zinc-blende Ge0.5Si0.5 (F-43m), point defect Cr_{Si}, ordered structure, neutral charge state, 2 unpaired electrons by DFT-r2SCAN => Cr-Ge bond length (4 nearest Ge atoms) 2.45 Å, stretching force constant between chromium and each of its 4 nearest germanium atoms 6.9 eV/Å²